{"formula": "Ba3GdRe2O9", "sg": "P63/mmc", "case": "at 300 K", "xc": "r²SCAN", "median free path (heat carriers) [nm]": 11, "median speed (heat carriers) [km/s]": 2.2, "median lifetime (heat carriers) [ps]": 4.6}
{"formula": "CaAsP", "sg": "Pm", "case": "at 600 K", "xc": "r²SCAN", "median free path (heat carriers) [nm]": 11, "median speed (heat carriers) [km/s]": 2.6, "median lifetime (heat carriers) [ps]": 3.7}
{"formula": "ZnPdF6", "sg": "R-3", "case": "at 600 K", "xc": "r²SCAN", "median free path (heat carriers) [nm]": 10, "median speed (heat carriers) [km/s]": 2.9, "median lifetime (heat carriers) [ps]": 3.5}
{"formula": "WMo3Te2Se6", "sg": "P-6m2", "case": "at 300 K", "xc": "r²SCAN+rVV10", "median free path (heat carriers) [nm]": 120, "median speed (heat carriers) [km/s]": 2.6, "median lifetime (heat carriers) [ps]": 40}
{"formula": "molysite (FeCl3)", "sg": "R-3", "case": "at 300 K", "xc": "r²SCAN+U+rVV10", "median free path (heat carriers) [nm]": 22, "median speed (heat carriers) [km/s]": 2.3, "median lifetime (heat carriers) [ps]": 7.8}
{"formula": "In2Te5", "sg": "I4/m", "case": "at 300 K", "xc": "r²SCAN+rVV10", "median free path (heat carriers) [nm]": 50, "median speed (heat carriers) [km/s]": 1.4, "median lifetime (heat carriers) [ps]": 36}
{"formula": "Rb2YPuO6", "sg": "Fm-3m", "case": "at 600 K", "xc": "r²SCAN", "median free path (heat carriers) [nm]": 13, "median speed (heat carriers) [km/s]": 2.6, "median lifetime (heat carriers) [ps]": 5.2}
{"formula": "K4Hf5O12", "sg": "P-3m1", "case": "at 600 K", "xc": "r²SCAN", "median free path (heat carriers) [nm]": 9.1, "median speed (heat carriers) [km/s]": 2.6, "median lifetime (heat carriers) [ps]": 3.3}
{"formula": "MoSi2-type Ti2Pd", "sg": "I4/mmm", "case": "at 300 K", "xc": "r²SCAN", "median free path (heat carriers) [nm]": 54, "median speed (heat carriers) [km/s]": 2.9, "median lifetime (heat carriers) [ps]": 17}
{"formula": "Li14P2O3N6", "sg": "P-3", "case": "at 300 K", "xc": "r²SCAN", "median free path (heat carriers) [nm]": 26, "median speed (heat carriers) [km/s]": 5.5, "median lifetime (heat carriers) [ps]": 4.6}
{"formula": "27R-SiC", "case": "at 300 K", "xc": "r²SCAN", "median free path (heat carriers) [nm]": 660, "median speed (heat carriers) [km/s]": 7.0, "median lifetime (heat carriers) [ps]": 94}
{"formula": "ZrGeSeS3", "sg": "Cmc21", "case": "at 300 K", "xc": "r²SCAN+rVV10", "median free path (heat carriers) [nm]": 49, "median speed (heat carriers) [km/s]": 2.3, "median lifetime (heat carriers) [ps]": 20}
{"formula": "Cu2NiO4", "sg": "C2/c", "case": "at 300 K", "xc": "r²SCAN+U", "median free path (heat carriers) [nm]": 46, "median speed (heat carriers) [km/s]": 3.7, "median lifetime (heat carriers) [ps]": 11}
{"formula": "BiGaAlSe4", "sg": "P4/nnc", "case": "at 300 K", "xc": "r²SCAN+rVV10", "median free path (heat carriers) [nm]": 77, "median speed (heat carriers) [km/s]": 1.7, "median lifetime (heat carriers) [ps]": 47}
{"formula": "MgGa2SiAs4", "sg": "I-42m", "case": "at 600 K", "xc": "r²SCAN", "median free path (heat carriers) [nm]": 110, "median speed (heat carriers) [km/s]": 2.6, "median lifetime (heat carriers) [ps]": 41}
{"formula": "Na3Sr3GaP4", "sg": "P63mc", "case": "at 600 K", "xc": "r²SCAN+rVV10", "median free path (heat carriers) [nm]": 15, "median speed (heat carriers) [km/s]": 2.7, "median lifetime (heat carriers) [ps]": 5.3}
{"formula": "MgMnMo2N4", "sg": "P2/c", "case": "at 300 K", "xc": "r²SCAN", "median free path (heat carriers) [nm]": 31, "median speed (heat carriers) [km/s]": 4.1, "median lifetime (heat carriers) [ps]": 7.2}
{"formula": "Sm3NiGaS7", "sg": "P63", "case": "at 600 K", "xc": "r²SCAN", "median free path (heat carriers) [nm]": 14, "median speed (heat carriers) [km/s]": 2.2, "median lifetime (heat carriers) [ps]": 6.6}
{"formula": "Al2Te2Se", "sg": "Imm2", "case": "at 600 K", "xc": "r²SCAN+rVV10", "median free path (heat carriers) [nm]": 24, "median speed (heat carriers) [km/s]": 1.8, "median lifetime (heat carriers) [ps]": 13}
{"formula": "La2GaSbO7", "sg": "Imma", "case": "at 300 K", "xc": "r²SCAN", "median free path (heat carriers) [nm]": 21, "median speed (heat carriers) [km/s]": 3.1, "median lifetime (heat carriers) [ps]": 5.6}
{"formula": "ZnGa2Te2Se2", "sg": "P1", "case": "at 600 K", "xc": "r²SCAN+rVV10", "median free path (heat carriers) [nm]": 48, "median speed (heat carriers) [km/s]": 2.0, "median lifetime (heat carriers) [ps]": 22}
{"formula": "Ti3P-type Nb3Si", "case": "at 600 K", "xc": "r²SCAN", "median free path (heat carriers) [nm]": 30, "median speed (heat carriers) [km/s]": 3.0, "median lifetime (heat carriers) [ps]": 10}
{"formula": "wurtz-kesterite Li2CoSnS4", "case": "at 300 K", "xc": "r²SCAN", "median free path (heat carriers) [nm]": 100, "median speed (heat carriers) [km/s]": 2.2, "median lifetime (heat carriers) [ps]": 41}
{"formula": "LaAs2P", "sg": "Pm", "case": "at 300 K", "xc": "r²SCAN", "median free path (heat carriers) [nm]": 30, "median speed (heat carriers) [km/s]": 2.2, "median lifetime (heat carriers) [ps]": 13}